DFT results

- elementary step MoO2Br2* → MoOBr2* + O* on the Si termination of Mo3Si(110) at 14.8 nm⁻² H precoverage, surface cell area 1.35 nm²: RPBE//rev-vdW-DF2 (remark: the barrier may be too high, as the path starts above the reactants' lowest state; the layer rearranges into a higher form than its reference, and a lower one may exist) transition-state energy relative to the gas-phase reactant 0.10 eV, ΔE_a,app (covered − clean), with gas-phase reference states 0.72 eV
- reaction SiH3N(CH3)2* → N(CH3)2* + SiH3* on Si-terminated IrSi(011) (axes b < a < c) precovered with 3.8 N(CH3)2 per nm², surface cell area 1.57 nm²: optB88-vdW//rev-vdW-DF2 (remark: the same calculation in rev-vdW-DF2 missed its lab check on clean surfaces' barriers; the layer rearranges into a higher form than its reference, and a lower one may exist; any barrier to entering the layer is left out; only an estimate, as no saddle converged) transition-state energy relative to the gas-phase reactant -0.20 eV